First-principles data

* monoclinic HfO2 in P2_1/c, nitrogen incorporated on the oxygen sublattice, on the O site with 3 Hf neighbours at a mean 2.08 Å, net spin 1 μB at charge +4 and 0 μB at charge +3, in a metastable form at charge +4: HISS (remark: it has rearranged away from the named sites; one charge is never the lowest (negative U); such barriers missed their lab check, and real ones can be far lower) electron capture barrier Eb (classical, CCD, initial charge state q = +4) 2.42 eV, electron capture barrier from Marcus theory (initial charge state +4) 1.92 eV